At the DFT-PBEsol level, a vanadium dopant on a Si site in Zn2SiO4 phase II (1 in 4) shows a net spin moment of the cell of 0.926 μB and a largest spin moment on one atom of 0.701 μB.

At the DFT-r2SCAN level, Nb2V2C3 in #12 shows a formation energy of -0.71 eV per atom.

At the DFT-PBEsol level, Ta4Nb4Cr12CoNi3 in C2/m shows a density of states within about 0.4 eV of the Fermi level of 1.226 states/eV per atom and an energy of mixing from TaNbCr3Co and TaNbCr3Ni in the P2/m structure of -0.384 meV/atom.

At the r²SCAN+D3(BJ) level, an As dopant on a P site (site 2 of 2) in ordered Rb0.5Na0.5MgP in #99 (12.5% As) shows a calculated widest gap near the Fermi level of 1.733 eV and a calculated gap between filled and empty levels of 1.733 eV.

At the TM level, a sheet of SnTiO3 shows an electron affinity of 3.18 eV.

At the r²SCAN+SOC level, Sb substituting for Si in ZrNi2Si2 in I4/mmm (1 in 10) (remark: doubtful: it includes the strain energy of another functional's geometry) shows a substitution energy of 1.72 eV.

At the r²SCAN+rVV10 level, AuCu3 in P63/mmc shows a density of states within about 0.4 eV of the Fermi level of 0.314 states/eV per atom.

According to DFT-PBEsol, the LiBaP (11-20) surface in #187 (13.1 Å film) has a surface energy of 0.76 J/m².

At the DFT-PBEsol level, RhNiPt3 in #8 shows a formation energy of -0.03 eV per atom.

According to DFT-PBEsol, MgTi2Co3 in #123 has a volume of 12.9 Å³ per atom.

At the B3PW91 level, a Sb dopant on a Li site in lithium niobite (LiNbO2) (1 in 8) shows a calculated widest gap near the Fermi level of 1.460 eV, a calculated gap between filled and empty levels of 1.460 eV, a net spin moment of the cell of 2 μB and a largest spin moment on one atom of 0.920 μB.

At the MACE-MPA-0 (machine-learned potential) level, SrCaBi2O6 in R3 (remark: doubtful: the cell and its end members may not have kept one structure) shows an energy of mixing from SrBiO3 and CaBiO3 in the R-3 structure of -9.196 meV/atom.